Simulation summary

Crystal, Symmetry, Case, Functional, Remark, Net spin moment of the cell [μB], Largest spin moment on one atom [μB]
TiSiC2, P3m1, "titanium-site indium (site 3 of 3), sublattice concentration 1/9", r2SCAN, -, 0.991, 0.063
SnGe3Si2N8, Imm2, "Al substituting for Si, 1 in 4", PBE+D3(BJ), doubtful, 0.313, 0.036
rhodochrosite (manganese(II) carbonate), R-3c, "manganese-site copper, sublattice concentration 1/8", PBEsol, -, 4, 4.442
In3GaSe3S, P3m1, "Si substituting for Ga, 1 in 4", LDA, doubtful, 0.000, 0.000